DFT results

Task: estimate the r2SCAN+U result for V<sub>2</sub>SiO<sub>4</sub> (space group Pnma).
Answer: maximum altermagnetic spin splitting 0.03 eV, average altermagnetic (AM) splitting of opposite-spin bands 0.003 eV and energy of the lowest non-altermagnetic order relative to the lowest altermagnetic order 0.1 meV per magnetic atom

Task: estimate the DFT (r2SCAN) result for Be<sub>2</sub>Co<sub>3</sub>V (space group Cmcm).
Answer: shear modulus of elasticity 141 GPa and E-modulus 351 GPa